Simulation summary

When Ba3SrTa2O9 (P-3m1) (-4.5% biaxial strain parallel to (0001), zero out-of-plane strain) is calculated with HSE06@PBE, the computed band-gap energy is 5.10 eV.
When Sn3MoSe8 (Pmm2) is calculated with LAK, the computed band-gap energy is 0.00 eV.
When ordered Mg0.75Zn0.25O (P-43m) is calculated with HSE06@PBE, the computed band-gap energy is 4.31 eV.
When Zr4S2SeTe5 (Pm) (lattice parameters set to Mo4S2SeTe5 values) is calculated with HSE, the computed band-gap energy is 0.00 eV.
We ran HSE on Tl8C4Te2SeS (R3m) (+2% biaxial strain in the (11-20) plane, other dimensions held) (remark: doubtful: the step to a band edge, which was taken from another method's bands, may not hold here) and found that its computed band-gap energy is 0.00 eV.
When Sc4In4AlGaN10 (Pm) is calculated with HSEsol, the computed band-gap energy is 2.92 eV.
We ran PBE0@PBE on SiO2 (P6422) (-1.2% biaxial strain in the (11-20) plane) and found that its computed band-gap energy is 8.27 eV. Measurements on unstrained SiO2 (hexagonal, P3121) find a band gap of 8.9 eV (direct).
We ran GGA-PBE on ordered Hf0.5Zr0.5 (P-6m2) (-1% (0001) biaxial strain) and found that its computed band-gap energy is 0.00 eV.